## a-InGaZnO₄ (cooling rate 270 K/ps), O atom (bonded to 1 In, 2 Ga and 1 Zn; 3.86 Å from the defect) at interstitial H (charge -1; as H on metal; nearest metals Zn at 1.7 Å, In at 1.9 Å, Ga at 2.9 Å, In at 3.1 Å and Ga at 3.5 Å)
DFT-r2SCAN results
remark: not checked against measurements; a learned potential made the glass; usually not the lowest form at this charge; includes a lasting rearrangement of the glass; without the cell's charged background, about 0.2 eV higher per unit of positive charge; with the core hole its sign may differ
initial-state O 1s binding-energy shift (relative to its element's mean in the defect-free film): 0.67 eV
initial-state O 1s binding-energy shift (relative to the same atom without the defect): 0.00 eV